Simulation summary

A two-dimensional (2D) nanosheet of MgI2 (P3m1) (1-layer) was studied in rVV10, where its ionisation energy equals 6.49 eV.

Within DFT (PBEsol), NpLi3NaO5 (Cm) is found to have an average volume per atom of 10.6 Å³ per atom.

Within evGW@r2SCAN, GeS2 (P42/nmc) is found to have a calculated largest eigenvalue gap in the neighborhood of the Fermi level of 3.105 eV and a calculated E_LUMO − E_HOMO of 3.105 eV. Measurements on GeS2 (amorphous, glass) find an optical gap of 3.2 eV (approximate).

AlBiTe3(110) surface (P2_1/m) (film thickness 11.1 Å) was studied in DFT (PBEsol), where its ionisation energy equals 5.43 eV.

Within DFT (PBEsol), Pd_Cu (site 2 of 5) in Cu5Ni2Co3 (P3m1) (with 20% palladium) is found to have an electronic DOS in a window of about ±0.4 eV centered on the Fermi energy of 0.791 states/eV per atom, a spin polarization near the Fermi level of -52.06 %, a cell spin magnetic moment of 6.276 Bohr magnetons and a maximum local spin moment of 1.769 Bohr magnetons.

Neutral Pt_Y in Pd5PtY2 (Pbam) (32 atoms per supercell) was studied in HISS, where its electronic DOS in a window of about ±0.4 eV centered on the Fermi energy equals 0.309 states/eV per atom.

Cu_Cr in Pd6CrMg (Pmmm) (1/4 substitution) was studied in r2SCAN meta-GGA, where its electronic DOS in a window of about ±0.4 eV centered on the Fermi energy equals 0.906 states/eV per atom, its spin polarization near the Fermi level equals 7.83 %, its cell spin magnetic moment equals 3.223 Bohr magnetons and its maximum local spin moment equals 3.497 Bohr magnetons.

PbHgSr(11-20) surface (P6_3mc) (film thickness 5.0 Å) was studied in HSE06 hybrid DFT, where its E_vac − E_CBM equals 2.99 eV.

Rh2Cr(001) surface (I4_1/amd) (film thickness 5.6 Å) was studied in DFT (PBEsol), where its specific surface energy equals 3.02 J/m².

Within r2SCAN meta-GGA, Zn2Ir2B(100) surface (P4/mbm) (film thickness 5.7 Å) is found to have a work function of 4.48 eV.

HoNaS2(10-10) surface (R-3m) (film thickness 4.5 Å) was studied in PET-OMat-S (machine-learned potential) (remark: not the ground state), where its specific surface energy equals 0.75 J/m².

Within DFT (PBEsol), Se_P in Bi2Ba5P (P-1) (1/4 substitution) is found to have a substitution energy of -1.45 eV.